* Sn2ZnNi (space group P-3m1), (10-10) face, 7.3 Å film: PET-OMat-S (machine-learned potential) surface energy 0.72 J m⁻²
* AlAuNi2Sb2 (space group R3m), (11-20) face, 8.3 Å film: DFT (PBEsol) surface energy 1.05 J m⁻²